Boltzmann equation in the hybrid HSE06, with Ir's mass set to 74.9 gives iridarsenite (iridium diarsenide) (space group P21/c) (temperature: 300, mass of: Ir, mass: 74.9) a wave-like tunneling fraction of κL at 300 K from the HSE06 Boltzmann transport equation with one element's atomic mass altered of 0.21 %, a 4ph share of the total scattering rate of heat-carrying phonons at 300 K (HSE06 phonon BTE, mass substitution on one element) of 3.3 %, a Λ50% of κL accumulation (300 K, BTE, HSE06, one element's mass changed) of 128.4 nm, a κ_lat(300 K) along the a axis from the BTE with HSE06 force constants and mass substitution on one element of 44.84 W m-1 K-1, a BTE-calculated LTC along the b axis at 300 K using the HSE06 hybrid functional with one element assigned a different mass of 51.24 W m-1 K-1 and a HSE06 phonon thermal conductivity in the c direction at 300 K from the Boltzmann transport equation with the mass of one atomic species changed of 49.32 W m-1 K-1.
Boltzmann equation in the hybrid HSE06, with Sn's mass set to 27 gives Cu2CdSnSeS3 (space group Cm) (temperature: 300, mass of: Sn, mass: 27.0) a wave-like tunneling fraction of κL at 300 K from the HSE06 Boltzmann transport equation with one element's atomic mass altered of 2.25 %, a 4ph share of the total scattering rate of heat-carrying phonons at 300 K (HSE06 phonon BTE, mass substitution on one element) of 16.9 %, a Λ50% of κL accumulation (300 K, BTE, HSE06, one element's mass changed) of 176.9 nm, a κ_lat(300 K) along the a axis from the BTE with HSE06 force constants and mass substitution on one element of 4.87 W m-1 K-1, a BTE-calculated LTC along the b axis at 300 K using the HSE06 hybrid functional with one element assigned a different mass of 4.09 W m-1 K-1 and a HSE06 phonon thermal conductivity in the c direction at 300 K from the Boltzmann transport equation with the mass of one atomic species changed of 4.52 W m-1 K-1.
Boltzmann equation in the hybrid HSE06, with Sn's mass set to 47.9 predicts that ZnSnNb2O8 (space group C2/c) (temperature: 300, grain: 20, mass of: Sn, mass: 47.9) has a wave-like tunneling fraction of κL at 300 K from the HSE06 Boltzmann transport equation with one element's atomic mass altered of 15.15 %, a 4ph share of the total scattering rate of heat-carrying phonons at 300 K (HSE06 phonon BTE, mass substitution on one element) of 11.5 %, a Λ50% of κL accumulation (300 K, BTE, HSE06, one element's mass changed) of 24.5 nm, a κ_lat(300 K) along the a axis from the BTE with HSE06 force constants and mass substitution on one element of 4.28 W m-1 K-1, a BTE-calculated LTC along the b axis at 300 K using the HSE06 hybrid functional with one element assigned a different mass of 3.22 W m-1 K-1 and a HSE06 phonon thermal conductivity in the c direction at 300 K from the Boltzmann transport equation with the mass of one atomic species changed of 5.72 W m-1 K-1.
Boltzmann equation in the hybrid HSE06, with Zn's mass set to 27 predicts that zinc aluminate spinel (temperature: 300, grain: 20, mass of: Zn, mass: 27.0) has a wave-like tunneling fraction of κL at 300 K from the HSE06 Boltzmann transport equation with one element's atomic mass altered of 2.84 %, a 4ph share of the total scattering rate of heat-carrying phonons at 300 K (HSE06 phonon BTE, mass substitution on one element) of 2.6 %, a Λ50% of κL accumulation (300 K, BTE, HSE06, one element's mass changed) of 109.1 nm, a κ_lat(300 K) along the a axis from the BTE with HSE06 force constants and mass substitution on one element of 35.82 W m-1 K-1, a BTE-calculated LTC along the b axis at 300 K using the HSE06 hybrid functional with one element assigned a different mass of 35.82 W m-1 K-1 and a HSE06 phonon thermal conductivity in the c direction at 300 K from the Boltzmann transport equation with the mass of one atomic species changed of 35.82 W m-1 K-1.
Boltzmann equation in the hybrid HSE06, with Ca's mass set to 137 predicts that grossite (CA2) (temperature: 300, mass of: Ca, mass: 137.0) has a wave-like tunneling fraction of κL at 300 K from the HSE06 Boltzmann transport equation with one element's atomic mass altered of 7.96 %, a 4ph share of the total scattering rate of heat-carrying phonons at 300 K (HSE06 phonon BTE, mass substitution on one element) of 5.8 %, a Λ50% of κL accumulation (300 K, BTE, HSE06, one element's mass changed) of 35.3 nm, a κ_lat(300 K) along the a axis from the BTE with HSE06 force constants and mass substitution on one element of 6.27 W m-1 K-1, a BTE-calculated LTC along the b axis at 300 K using the HSE06 hybrid functional with one element assigned a different mass of 6.54 W m-1 K-1 and a HSE06 phonon thermal conductivity in the c direction at 300 K from the Boltzmann transport equation with the mass of one atomic species changed of 8.95 W m-1 K-1.
Boltzmann equation in the hybrid HSE06, with Ho's mass set to 88.9 predicts that HoY7O12 (space group I212121) (temperature: 300, mass of: Ho, mass: 88.9) has a wave-like tunneling fraction of κL at 300 K from the HSE06 Boltzmann transport equation with one element's atomic mass altered of 7.88 %, a 4ph share of the total scattering rate of heat-carrying phonons at 300 K (HSE06 phonon BTE, mass substitution on one element) of 2.1 %, a Λ50% of κL accumulation (300 K, BTE, HSE06, one element's mass changed) of 117.6 nm, a κ_lat(300 K) along the a axis from the BTE with HSE06 force constants and mass substitution on one element of 12.30 W m-1 K-1, a BTE-calculated LTC along the b axis at 300 K using the HSE06 hybrid functional with one element assigned a different mass of 12.21 W m-1 K-1 and a HSE06 phonon thermal conductivity in the c direction at 300 K from the Boltzmann transport equation with the mass of one atomic species changed of 12.20 W m-1 K-1.
Boltzmann equation in the hybrid HSE06, with Ge's mass set to 24.3 gives Mg2SnGeN4 (space group Pmn21) (temperature: 300, grain: 20, mass of: Ge, mass: 24.3) a wave-like tunneling fraction of κL at 300 K from the HSE06 Boltzmann transport equation with one element's atomic mass altered of 0.33 %, a 4ph share of the total scattering rate of heat-carrying phonons at 300 K (HSE06 phonon BTE, mass substitution on one element) of 2.0 %, a Λ50% of κL accumulation (300 K, BTE, HSE06, one element's mass changed) of 478.6 nm, a κ_lat(300 K) along the a axis from the BTE with HSE06 force constants and mass substitution on one element of 55.04 W m-1 K-1, a BTE-calculated LTC along the b axis at 300 K using the HSE06 hybrid functional with one element assigned a different mass of 41.94 W m-1 K-1 and a HSE06 phonon thermal conductivity in the c direction at 300 K from the Boltzmann transport equation with the mass of one atomic species changed of 51.66 W m-1 K-1.
Boltzmann equation in the hybrid HSE06, with Se's mass set to 32.1 predicts that Cu2CdSnSe3S (space group Cm) (temperature: 300, mass of: Se, mass: 32.1) has a wave-like tunneling fraction of κL at 300 K from the HSE06 Boltzmann transport equation with one element's atomic mass altered of 1.69 %, a 4ph share of the total scattering rate of heat-carrying phonons at 300 K (HSE06 phonon BTE, mass substitution on one element) of 22.1 %, a Λ50% of κL accumulation (300 K, BTE, HSE06, one element's mass changed) of 175.9 nm, a κ_lat(300 K) along the a axis from the BTE with HSE06 force constants and mass substitution on one element of 6.44 W m-1 K-1, a BTE-calculated LTC along the b axis at 300 K using the HSE06 hybrid functional with one element assigned a different mass of 5.87 W m-1 K-1 and a HSE06 phonon thermal conductivity in the c direction at 300 K from the Boltzmann transport equation with the mass of one atomic species changed of 5.93 W m-1 K-1.
Boltzmann equation in the hybrid HSE06, with Na's mass set to 6.9 gives NaGe2N3 (space group Cmc21) (temperature: 300, mass of: Na, mass: 6.9) a wave-like tunneling fraction of κL at 300 K from the HSE06 Boltzmann transport equation with one element's atomic mass altered of 0.52 %, a 4ph share of the total scattering rate of heat-carrying phonons at 300 K (HSE06 phonon BTE, mass substitution on one element) of 4.1 %, a Λ50% of κL accumulation (300 K, BTE, HSE06, one element's mass changed) of 186.7 nm, a κ_lat(300 K) along the a axis from the BTE with HSE06 force constants and mass substitution on one element of 35.40 W m-1 K-1, a BTE-calculated LTC along the b axis at 300 K using the HSE06 hybrid functional with one element assigned a different mass of 43.81 W m-1 K-1 and a HSE06 phonon thermal conductivity in the c direction at 300 K from the Boltzmann transport equation with the mass of one atomic species changed of 44.41 W m-1 K-1.
Boltzmann equation in the hybrid HSE06, with Mg's mass set to 114.8 predicts that magnesium orthovanadate (space group R-3m) (temperature: 300, grain: 20, mass of: Mg, mass: 114.8) has a wave-like tunneling fraction of κL at 300 K from the HSE06 Boltzmann transport equation with one element's atomic mass altered of 5.97 %, a 4ph share of the total scattering rate of heat-carrying phonons at 300 K (HSE06 phonon BTE, mass substitution on one element) of 7.1 %, a Λ50% of κL accumulation (300 K, BTE, HSE06, one element's mass changed) of 57.1 nm, a κ_lat(300 K) along the a axis from the BTE with HSE06 force constants and mass substitution on one element of 4.90 W m-1 K-1, a BTE-calculated LTC along the b axis at 300 K using the HSE06 hybrid functional with one element assigned a different mass of 4.90 W m-1 K-1 and a HSE06 phonon thermal conductivity in the c direction at 300 K from the Boltzmann transport equation with the mass of one atomic species changed of 5.64 W m-1 K-1.
Boltzmann equation in the hybrid HSE06, with Ag's mass set to 7 predicts that TmAgW2O8 (space group C2/m) (temperature: 300, mass of: Ag, mass: 7.0) has a wave-like tunneling fraction of κL at 300 K from the HSE06 Boltzmann transport equation with one element's atomic mass altered of 22.58 %, a 4ph share of the total scattering rate of heat-carrying phonons at 300 K (HSE06 phonon BTE, mass substitution on one element) of 13.9 %, a Λ50% of κL accumulation (300 K, BTE, HSE06, one element's mass changed) of 12.2 nm, a κ_lat(300 K) along the a axis from the BTE with HSE06 force constants and mass substitution on one element of 2.06 W m-1 K-1, a BTE-calculated LTC along the b axis at 300 K using the HSE06 hybrid functional with one element assigned a different mass of 1.55 W m-1 K-1 and a HSE06 phonon thermal conductivity in the c direction at 300 K from the Boltzmann transport equation with the mass of one atomic species changed of 1.79 W m-1 K-1.
Boltzmann equation in the hybrid HSE06, with Se's mass set to 32.1 gives ZnSe (space group P63mc) (temperature: 300, mass of: Se, mass: 32.1) a wave-like tunneling fraction of κL at 300 K from the HSE06 Boltzmann transport equation with one element's atomic mass altered of 1.26 %, a 4ph share of the total scattering rate of heat-carrying phonons at 300 K (HSE06 phonon BTE, mass substitution on one element) of 23.9 %, a Λ50% of κL accumulation (300 K, BTE, HSE06, one element's mass changed) of 325.8 nm, a κ_lat(300 K) along the a axis from the BTE with HSE06 force constants and mass substitution on one element of 26.27 W m-1 K-1, a BTE-calculated LTC along the b axis at 300 K using the HSE06 hybrid functional with one element assigned a different mass of 26.27 W m-1 K-1 and a HSE06 phonon thermal conductivity in the c direction at 300 K from the Boltzmann transport equation with the mass of one atomic species changed of 20.08 W m-1 K-1.
Boltzmann equation in the hybrid HSE06, with Se's mass set to 32.1 gives Zn2GeSe4 (space group I-42m) (temperature: 300, mass of: Se, mass: 32.1) a wave-like tunneling fraction of κL at 300 K from the HSE06 Boltzmann transport equation with one element's atomic mass altered of 0.82 %, a 4ph share of the total scattering rate of heat-carrying phonons at 300 K (HSE06 phonon BTE, mass substitution on one element) of 10.5 %, a Λ50% of κL accumulation (300 K, BTE, HSE06, one element's mass changed) of 128.4 nm, a κ_lat(300 K) along the a axis from the BTE with HSE06 force constants and mass substitution on one element of 7.51 W m-1 K-1, a BTE-calculated LTC along the b axis at 300 K using the HSE06 hybrid functional with one element assigned a different mass of 7.51 W m-1 K-1 and a HSE06 phonon thermal conductivity in the c direction at 300 K from the Boltzmann transport equation with the mass of one atomic species changed of 11.57 W m-1 K-1.
Boltzmann equation in the hybrid HSE06, with Ge's mass set to 28.1 predicts that Zn2SnGeN4 (space group Pmn21) (temperature: 300, mass of: Ge, mass: 28.1) has a wave-like tunneling fraction of κL at 300 K from the HSE06 Boltzmann transport equation with one element's atomic mass altered of 0.34 %, a 4ph share of the total scattering rate of heat-carrying phonons at 300 K (HSE06 phonon BTE, mass substitution on one element) of 3.7 %, a Λ50% of κL accumulation (300 K, BTE, HSE06, one element's mass changed) of 480.2 nm, a κ_lat(300 K) along the a axis from the BTE with HSE06 force constants and mass substitution on one element of 47.87 W m-1 K-1, a BTE-calculated LTC along the b axis at 300 K using the HSE06 hybrid functional with one element assigned a different mass of 40.80 W m-1 K-1 and a HSE06 phonon thermal conductivity in the c direction at 300 K from the Boltzmann transport equation with the mass of one atomic species changed of 47.53 W m-1 K-1.
Boltzmann equation in the hybrid HSE06, with In's mass set to 65.4 predicts that ZnInAsSe (space group Pmn21) (temperature: 300, mass of: In, mass: 65.4) has a wave-like tunneling fraction of κL at 300 K from the HSE06 Boltzmann transport equation with one element's atomic mass altered of 0.84 %, a 4ph share of the total scattering rate of heat-carrying phonons at 300 K (HSE06 phonon BTE, mass substitution on one element) of 12.3 %, a Λ50% of κL accumulation (300 K, BTE, HSE06, one element's mass changed) of 134.1 nm, a κ_lat(300 K) along the a axis from the BTE with HSE06 force constants and mass substitution on one element of 11.19 W m-1 K-1, a BTE-calculated LTC along the b axis at 300 K using the HSE06 hybrid functional with one element assigned a different mass of 11.90 W m-1 K-1 and a HSE06 phonon thermal conductivity in the c direction at 300 K from the Boltzmann transport equation with the mass of one atomic species changed of 10.71 W m-1 K-1.
Boltzmann equation in the hybrid HSE06, with Cd's mass set to 24.3 gives CdBeTe2 (space group I-42d) (temperature: 300, mass of: Cd, mass: 24.3) a wave-like tunneling fraction of κL at 300 K from the HSE06 Boltzmann transport equation with one element's atomic mass altered of 1.00 %, a 4ph share of the total scattering rate of heat-carrying phonons at 300 K (HSE06 phonon BTE, mass substitution on one element) of 14.0 %, a Λ50% of κL accumulation (300 K, BTE, HSE06, one element's mass changed) of 109.6 nm, a κ_lat(300 K) along the a axis from the BTE with HSE06 force constants and mass substitution on one element of 15.20 W m-1 K-1, a BTE-calculated LTC along the b axis at 300 K using the HSE06 hybrid functional with one element assigned a different mass of 15.20 W m-1 K-1 and a HSE06 phonon thermal conductivity in the c direction at 300 K from the Boltzmann transport equation with the mass of one atomic species changed of 12.94 W m-1 K-1.
Boltzmann equation in the hybrid HSE06, with Al's mass set to 114.8 predicts that ZnAlSbTe (space group R3m) (temperature: 300, grain: 20, mass of: Al, mass: 114.8) has a wave-like tunneling fraction of κL at 300 K from the HSE06 Boltzmann transport equation with one element's atomic mass altered of 0.35 %, a 4ph share of the total scattering rate of heat-carrying phonons at 300 K (HSE06 phonon BTE, mass substitution on one element) of 13.3 %, a Λ50% of κL accumulation (300 K, BTE, HSE06, one element's mass changed) of 125.1 nm, a κ_lat(300 K) along the a axis from the BTE with HSE06 force constants and mass substitution on one element of 15.18 W m-1 K-1, a BTE-calculated LTC along the b axis at 300 K using the HSE06 hybrid functional with one element assigned a different mass of 15.18 W m-1 K-1 and a HSE06 phonon thermal conductivity in the c direction at 300 K from the Boltzmann transport equation with the mass of one atomic species changed of 14.84 W m-1 K-1.
Boltzmann equation in the hybrid HSE06, with Ca's mass set to 11.6 gives Ca3Ga2P4 (space group C2/c) (temperature: 300, mass of: Ca, mass: 11.6) a wave-like tunneling fraction of κL at 300 K from the HSE06 Boltzmann transport equation with one element's atomic mass altered of 12.74 %, a 4ph share of the total scattering rate of heat-carrying phonons at 300 K (HSE06 phonon BTE, mass substitution on one element) of 9.7 %, a Λ50% of κL accumulation (300 K, BTE, HSE06, one element's mass changed) of 33.6 nm, a κ_lat(300 K) along the a axis from the BTE with HSE06 force constants and mass substitution on one element of 2.57 W m-1 K-1, a BTE-calculated LTC along the b axis at 300 K using the HSE06 hybrid functional with one element assigned a different mass of 2.67 W m-1 K-1 and a HSE06 phonon thermal conductivity in the c direction at 300 K from the Boltzmann transport equation with the mass of one atomic species changed of 2.08 W m-1 K-1.
Boltzmann equation in the hybrid HSE06, with Sr's mass set to 40.1 predicts that SrPtO3 (space group Cmcm) (temperature: 300, mass of: Sr, mass: 40.1) has a wave-like tunneling fraction of κL at 300 K from the HSE06 Boltzmann transport equation with one element's atomic mass altered of 0.59 %, a 4ph share of the total scattering rate of heat-carrying phonons at 300 K (HSE06 phonon BTE, mass substitution on one element) of 3.9 %, a Λ50% of κL accumulation (300 K, BTE, HSE06, one element's mass changed) of 57.4 nm, a κ_lat(300 K) along the a axis from the BTE with HSE06 force constants and mass substitution on one element of 56.92 W m-1 K-1, a BTE-calculated LTC along the b axis at 300 K using the HSE06 hybrid functional with one element assigned a different mass of 12.65 W m-1 K-1 and a HSE06 phonon thermal conductivity in the c direction at 300 K from the Boltzmann transport equation with the mass of one atomic species changed of 23.68 W m-1 K-1.
Boltzmann equation in the hybrid HSE06, with Te's mass set to 300 predicts that CuMgInTe3 (space group Cm) (temperature: 300, mass of: Te, mass: 300.0) has a wave-like tunneling fraction of κL at 300 K from the HSE06 Boltzmann transport equation with one element's atomic mass altered of 0.48 %, a 4ph share of the total scattering rate of heat-carrying phonons at 300 K (HSE06 phonon BTE, mass substitution on one element) of 19.3 %, a Λ50% of κL accumulation (300 K, BTE, HSE06, one element's mass changed) of 209.8 nm, a κ_lat(300 K) along the a axis from the BTE with HSE06 force constants and mass substitution on one element of 6.06 W m-1 K-1, a BTE-calculated LTC along the b axis at 300 K using the HSE06 hybrid functional with one element assigned a different mass of 7.65 W m-1 K-1 and a HSE06 phonon thermal conductivity in the c direction at 300 K from the Boltzmann transport equation with the mass of one atomic species changed of 6.01 W m-1 K-1.
Boltzmann equation in the hybrid HSE06, with Zn's mass set to 24.3 gives Mg2ZnS3 (space group Cmc21) (temperature: 300, mass of: Zn, mass: 24.3) a wave-like tunneling fraction of κL at 300 K from the HSE06 Boltzmann transport equation with one element's atomic mass altered of 1.00 %, a 4ph share of the total scattering rate of heat-carrying phonons at 300 K (HSE06 phonon BTE, mass substitution on one element) of 14.0 %, a Λ50% of κL accumulation (300 K, BTE, HSE06, one element's mass changed) of 84.4 nm, a κ_lat(300 K) along the a axis from the BTE with HSE06 force constants and mass substitution on one element of 26.98 W m-1 K-1, a BTE-calculated LTC along the b axis at 300 K using the HSE06 hybrid functional with one element assigned a different mass of 29.46 W m-1 K-1 and a HSE06 phonon thermal conductivity in the c direction at 300 K from the Boltzmann transport equation with the mass of one atomic species changed of 29.28 W m-1 K-1.
Boltzmann equation in the hybrid HSE06, with Zn's mass set to 24.3 gives Cu2ZnO4 (space group I41/amd) (temperature: 300, mass of: Zn, mass: 24.3) a wave-like tunneling fraction of κL at 300 K from the HSE06 Boltzmann transport equation with one element's atomic mass altered of 1.72 %, a 4ph share of the total scattering rate of heat-carrying phonons at 300 K (HSE06 phonon BTE, mass substitution on one element) of 6.5 %, a Λ50% of κL accumulation (300 K, BTE, HSE06, one element's mass changed) of 75.8 nm, a κ_lat(300 K) along the a axis from the BTE with HSE06 force constants and mass substitution on one element of 49.85 W m-1 K-1, a BTE-calculated LTC along the b axis at 300 K using the HSE06 hybrid functional with one element assigned a different mass of 49.85 W m-1 K-1 and a HSE06 phonon thermal conductivity in the c direction at 300 K from the Boltzmann transport equation with the mass of one atomic species changed of 8.76 W m-1 K-1.
Boltzmann equation in the hybrid HSE06, with N's mass set to 1 predicts that wurtsalt ZnZrN2 (space group P3m1) (temperature: 300, mass of: N, mass: 1.0) has a wave-like tunneling fraction of κL at 300 K from the HSE06 Boltzmann transport equation with one element's atomic mass altered of 0.77 %, a 4ph share of the total scattering rate of heat-carrying phonons at 300 K (HSE06 phonon BTE, mass substitution on one element) of 7.8 %, a Λ50% of κL accumulation (300 K, BTE, HSE06, one element's mass changed) of 32.1 nm, a κ_lat(300 K) along the a axis from the BTE with HSE06 force constants and mass substitution on one element of 12.99 W m-1 K-1, a BTE-calculated LTC along the b axis at 300 K using the HSE06 hybrid functional with one element assigned a different mass of 12.99 W m-1 K-1 and a HSE06 phonon thermal conductivity in the c direction at 300 K from the Boltzmann transport equation with the mass of one atomic species changed of 11.30 W m-1 K-1.
Boltzmann equation in the hybrid HSE06, with In's mass set to 178 gives spinel CdIn2O4 (space group Fd-3m) (temperature: 300, mass of: In, mass: 178.0) a wave-like tunneling fraction of κL at 300 K from the HSE06 Boltzmann transport equation with one element's atomic mass altered of 2.49 %, a 4ph share of the total scattering rate of heat-carrying phonons at 300 K (HSE06 phonon BTE, mass substitution on one element) of 4.7 %, a Λ50% of κL accumulation (300 K, BTE, HSE06, one element's mass changed) of 164.3 nm, a κ_lat(300 K) along the a axis from the BTE with HSE06 force constants and mass substitution on one element of 16.66 W m-1 K-1, a BTE-calculated LTC along the b axis at 300 K using the HSE06 hybrid functional with one element assigned a different mass of 16.66 W m-1 K-1 and a HSE06 phonon thermal conductivity in the c direction at 300 K from the Boltzmann transport equation with the mass of one atomic species changed of 16.66 W m-1 K-1.
Boltzmann equation in the hybrid HSE06, with Sc's mass set to 88.9 predicts that thortveitite-type scandium pyrosilicate (temperature: 300, mass of: Sc, mass: 88.9) has a wave-like tunneling fraction of κL at 300 K from the HSE06 Boltzmann transport equation with one element's atomic mass altered of 3.48 %, a 4ph share of the total scattering rate of heat-carrying phonons at 300 K (HSE06 phonon BTE, mass substitution on one element) of 16.5 %, a Λ50% of κL accumulation (300 K, BTE, HSE06, one element's mass changed) of 48.0 nm, a κ_lat(300 K) along the a axis from the BTE with HSE06 force constants and mass substitution on one element of 9.51 W m-1 K-1, a BTE-calculated LTC along the b axis at 300 K using the HSE06 hybrid functional with one element assigned a different mass of 7.70 W m-1 K-1 and a HSE06 phonon thermal conductivity in the c direction at 300 K from the Boltzmann transport equation with the mass of one atomic species changed of 9.72 W m-1 K-1.
Boltzmann equation in the hybrid HSE06, with Mg's mass set to 200.6 predicts that ordered Mg0.5Hg0.5Te (space group I-42d) (temperature: 300, mass of: Mg, mass: 200.6) has a wave-like tunneling fraction of κL at 300 K from the HSE06 Boltzmann transport equation with one element's atomic mass altered of 4.00 %, a 4ph share of the total scattering rate of heat-carrying phonons at 300 K (HSE06 phonon BTE, mass substitution on one element) of 35.0 %, a Λ50% of κL accumulation (300 K, BTE, HSE06, one element's mass changed) of 93.2 nm, a κ_lat(300 K) along the a axis from the BTE with HSE06 force constants and mass substitution on one element of 1.93 W m-1 K-1, a BTE-calculated LTC along the b axis at 300 K using the HSE06 hybrid functional with one element assigned a different mass of 1.93 W m-1 K-1 and a HSE06 phonon thermal conductivity in the c direction at 300 K from the Boltzmann transport equation with the mass of one atomic species changed of 1.92 W m-1 K-1.
Boltzmann equation in the hybrid HSE06, with Zn's mass set to 24.3 gives MgZnS2 (space group Pna21) (temperature: 300, mass of: Zn, mass: 24.3) a wave-like tunneling fraction of κL at 300 K from the HSE06 Boltzmann transport equation with one element's atomic mass altered of 1.38 %, a 4ph share of the total scattering rate of heat-carrying phonons at 300 K (HSE06 phonon BTE, mass substitution on one element) of 13.2 %, a Λ50% of κL accumulation (300 K, BTE, HSE06, one element's mass changed) of 94.1 nm, a κ_lat(300 K) along the a axis from the BTE with HSE06 force constants and mass substitution on one element of 27.02 W m-1 K-1, a BTE-calculated LTC along the b axis at 300 K using the HSE06 hybrid functional with one element assigned a different mass of 27.19 W m-1 K-1 and a HSE06 phonon thermal conductivity in the c direction at 300 K from the Boltzmann transport equation with the mass of one atomic species changed of 26.08 W m-1 K-1.
Boltzmann equation in the hybrid HSE06, with Hg's mass set to 107.9 predicts that AgHg2GaTe4 (space group I-42m) (temperature: 300, mass of: Hg, mass: 107.9) has a wave-like tunneling fraction of κL at 300 K from the HSE06 Boltzmann transport equation with one element's atomic mass altered of 6.62 %, a 4ph share of the total scattering rate of heat-carrying phonons at 300 K (HSE06 phonon BTE, mass substitution on one element) of 30.5 %, a Λ50% of κL accumulation (300 K, BTE, HSE06, one element's mass changed) of 66.3 nm, a κ_lat(300 K) along the a axis from the BTE with HSE06 force constants and mass substitution on one element of 1.49 W m-1 K-1, a BTE-calculated LTC along the b axis at 300 K using the HSE06 hybrid functional with one element assigned a different mass of 1.49 W m-1 K-1 and a HSE06 phonon thermal conductivity in the c direction at 300 K from the Boltzmann transport equation with the mass of one atomic species changed of 1.38 W m-1 K-1.
Boltzmann equation in the hybrid HSE06, with Sr's mass set to 40.1 predicts that tetragonal strontium molybdate(VI) (temperature: 300, mass of: Sr, mass: 40.1) has a wave-like tunneling fraction of κL at 300 K from the HSE06 Boltzmann transport equation with one element's atomic mass altered of 10.08 %, a 4ph share of the total scattering rate of heat-carrying phonons at 300 K (HSE06 phonon BTE, mass substitution on one element) of 8.8 %, a Λ50% of κL accumulation (300 K, BTE, HSE06, one element's mass changed) of 15.4 nm, a κ_lat(300 K) along the a axis from the BTE with HSE06 force constants and mass substitution on one element of 3.20 W m-1 K-1, a BTE-calculated LTC along the b axis at 300 K using the HSE06 hybrid functional with one element assigned a different mass of 3.20 W m-1 K-1 and a HSE06 phonon thermal conductivity in the c direction at 300 K from the Boltzmann transport equation with the mass of one atomic species changed of 2.77 W m-1 K-1.